{"compound": "cubic CaMgAl4 intermetallic", "space_group": "F-43m, cubic", "method": "r2SCAN meta-GGA", "remark": "metallic, and in good metals electrons carry most of the heat", "electronic thermal conductivity by Wiedemann Franz at 300 K [W/(m K)]": 63, "bulk over shear modulus": 2.46, "longitudinal sound speed [km/s]": 6.39, "transverse sound speed [km/s]": 3.28, "mean sound speed [km/s]": 3.67, "Debye temperature [K]": 403, "minimum lattice thermal conductivity [W/(m K)]": 0.98}
{"compound": "L21 SnMnRu2", "method": "r2SCAN meta-GGA", "remark": "metallic, and in good metals electrons carry most of the heat", "electronic thermal conductivity by Wiedemann Franz at 300 K (PBEsol) [W/(m K)]": 17, "bulk over shear modulus": 1.88, "longitudinal sound speed [km/s]": 5.78, "transverse sound speed [km/s]": 3.23, "mean sound speed [km/s]": 3.59, "Debye temperature [K]": 434, "minimum lattice thermal conductivity [W/(m K)]": 1.1}
{"compound": "tetragonal Sm2InGe2 (samarium indium germanide)", "space_group": "P4/mbm, tetragonal", "method": "r2SCAN meta-GGA", "remark": "metallic, and in good metals electrons carry most of the heat", "electronic thermal conductivity by Wiedemann Franz at 300 K [W/(m K)]": 14, "bulk over shear modulus": 1.84, "longitudinal sound speed [km/s]": 3.96, "transverse sound speed [km/s]": 2.22, "mean sound speed [km/s]": 2.47, "Debye temperature [K]": 256, "minimum lattice thermal conductivity [W/(m K)]": 0.56}
{"compound": "orthorhombic SrAgZn intermetallic", "space_group": "Imm2, orthorhombic", "method": "r2SCAN meta-GGA", "remark": "metallic, and in good metals electrons carry most of the heat", "electronic thermal conductivity by Wiedemann Franz at 300 K [W/(m K)]": 29, "bulk over shear modulus": 2.38, "longitudinal sound speed [km/s]": 3.27, "transverse sound speed [km/s]": 1.69, "mean sound speed [km/s]": 1.90, "Debye temperature [K]": 194, "minimum lattice thermal conductivity [W/(m K)]": 0.44}
{"compound": "Sc2Hf3N4", "space_group": "P-3m1", "method": "r2SCAN meta-GGA", "remark": "metallic, and in good metals electrons carry most of the heat", "electronic thermal conductivity by Wiedemann Franz at 300 K [W/(m K)]": 13, "bulk over shear modulus": 1.47, "longitudinal sound speed [km/s]": 6.42, "transverse sound speed [km/s]": 3.84, "mean sound speed [km/s]": 4.24, "Debye temperature [K]": 541, "minimum lattice thermal conductivity [W/(m K)]": 1.4}
{"compound": "MnCoIrGe", "space_group": "F-43m", "method": "r2SCAN meta-GGA", "remark": "metallic, and in good metals electrons carry most of the heat", "electronic thermal conductivity by Wiedemann Franz at 300 K (PBEsol) [W/(m K)]": 41, "bulk over shear modulus": 2.73, "longitudinal sound speed [km/s]": 5.15, "transverse sound speed [km/s]": 2.55, "mean sound speed [km/s]": 2.87, "Debye temperature [K]": 363, "minimum lattice thermal conductivity [W/(m K)]": 1.0}
{"compound": "Ni3Sn", "space_group": "P63/mmc", "method": "r2SCAN meta-GGA", "remark": "metallic, and in good metals electrons carry most of the heat", "electronic thermal conductivity by Wiedemann Franz at 300 K [W/(m K)]": 64, "bulk over shear modulus": 2.52, "longitudinal sound speed [km/s]": 5.41, "transverse sound speed [km/s]": 2.76, "mean sound speed [km/s]": 3.09, "Debye temperature [K]": 396, "minimum lattice thermal conductivity [W/(m K)]": 1.1}
{"compound": "hexagonal SrAu5 intermetallic", "space_group": "P6/mmm, hexagonal", "method": "r2SCAN meta-GGA", "remark": "metallic, and in good metals electrons carry most of the heat", "electronic thermal conductivity by Wiedemann Franz at 300 K [W/(m K)]": 47, "bulk over shear modulus": 4.04, "longitudinal sound speed [km/s]": 3.14, "transverse sound speed [km/s]": 1.36, "mean sound speed [km/s]": 1.53, "Debye temperature [K]": 165, "minimum lattice thermal conductivity [W/(m K)]": 0.42}